Stillinger-Weber (force field) predicts that HgZn4Te5 (I-4m2) has a Hill shear modulus of 18.44 GPa, a Hill Young's modulus EH of 49.19 GPa, a C11 of 77.34 GPa, a C12 of 32.17 GPa, a C13 of 38.78 GPa and a C33 of 68.76 GPa.
MACE-MPA-0 (machine-learned potential) gives Al₄CdMnO₈ (F-43m) a Hill shear modulus of 67.05 GPa, a Hill Young's modulus EH of 178.3 GPa, a Γ-point frequency of the computational cell's topmost phonon branch of 764.2 cm^-1, an excess enthalpy over a mechanical mixture of Fd-3m CdAl₂O₄ and Fd-3m MnAl₂O₄ of 13.62 meV atom⁻¹, a Hill-averaged Poisson ratio of 0.330 and a polycrystalline longitudinal sound velocity of 7.633 km/s.
r2SCAN predicts that RbCs₃Br₄F₄ (Amm2) has a Hill shear modulus of 7.77 GPa, a Hill Young's modulus EH of 20.69 GPa, an excess enthalpy over a mechanical mixture of I4/mmm RbBrF and I4/mmm CsBrF of 5.489 meV atom⁻¹, a Hill-averaged Poisson ratio of 0.332, a polycrystalline longitudinal sound velocity of 2.755 km/s and a transverse wave speed cT in a polycrystalline solid of 1.383 km/s.
MEAM (force field) gives Mn6Fe6CoNi2 (Cm) a Hill shear modulus of 50.93 GPa, a Hill Young's modulus EH of 138.4 GPa, a Γ-point frequency of the computational cell's topmost phonon branch of 254.0 cm^-1, an excess enthalpy over a mechanical mixture of R3m Mn₂Fe₂Ni and R3m Mn₂Fe₂Co of 0.140 meV atom⁻¹, a Hill-averaged Poisson ratio of 0.358 and a polycrystalline longitudinal sound velocity of 5.422 km/s.
HSE06 gives Al₄Pt₃Pd₃Ca₂ (Cmmm) a Hill shear modulus of 65.53 GPa, a Hill Young's modulus EH of 167.8 GPa, a Hill-averaged Poisson ratio of 0.280, a polycrystalline longitudinal sound velocity of 5.013 km/s, a transverse wave speed cT in a polycrystalline solid of 2.770 km/s and an elastic Debye temperature θD of 352.6 K.
SevenNet-0 (machine-learned potential) predicts that Pb₂SeO₄F₂ (C2/c) has a Hill shear modulus of 12.08 GPa, a Hill Young's modulus EH of 33.41 GPa, a Hill-averaged Poisson ratio of 0.383, a polycrystalline longitudinal sound velocity of 3.034 km/s, a transverse wave speed cT in a polycrystalline solid of 1.322 km/s and an elastic Debye temperature θD of 176.8 K.
PET-MAD-S 1.6 (machine-learned potential) gives Zn4SSePo2 (I-42m) a Hill shear modulus of 23.66 GPa, a Hill Young's modulus EH of 61.65 GPa, a C11 of 71.44 GPa, a C12 of 42.59 GPa, a C13 of 41.85 GPa and a C33 of 74.12 GPa.
PET-OMAD-S (machine-learned potential) predicts that CaY2As2 (P4/mbm) has a Hill shear modulus of 50.22 GPa, a Hill Young's modulus EH of 121.7 GPa, a C11 of 136.1 GPa, a C12 of 35.07 GPa, a C13 of 37.39 GPa and a C33 of 142.9 GPa.
PET-OMAD-S (machine-learned potential) predicts that MgPb7Se8 (C2/m) has a Hill shear modulus of 22.64 GPa, a Hill Young's modulus EH of 58.69 GPa, a Hill-averaged Poisson ratio of 0.296, a polycrystalline longitudinal sound velocity of 3.131 km/s, a transverse wave speed cT in a polycrystalline solid of 1.685 km/s and an elastic Debye temperature θD of 185.7 K.
PET-OMat-S+D3(BJ) (machine-learned potential) predicts that Ga4Al2In2Te3SeS4 (Cm) has a Hill shear modulus of 18.02 GPa, a Hill Young's modulus EH of 44.85 GPa, a Γ-point frequency of the computational cell's topmost phonon branch of 396.9 cm^-1, an excess enthalpy over a mechanical mixture of P3m1 Ga₂AlInSe₂S₂ and P3m1 Ga₂AlInTe₂S₂ of 1.718 meV atom⁻¹ and a Hill-averaged Poisson ratio of 0.244.
MACE-MPA-0 (machine-learned potential) predicts that Cu₅ZrSc₄ (P4/mmm) has a Hill shear modulus of 41.09 GPa, a Hill Young's modulus EH of 106.1 GPa, a C11 of 127.7 GPa, a C12 of 59.66 GPa, a C13 of 63.24 GPa and a C33 of 132.8 GPa.
SevenNet-l3i5 (machine-learned potential) predicts that TcCaF₆ (Fm-3m) has a Hill shear modulus of 23.46 GPa, a Hill Young's modulus EH of 62.58 GPa, a C11 of 146.9 GPa, a C12 of 20.62 GPa, a C44 of 10.30 GPa and a Hill-averaged Poisson ratio of 0.334.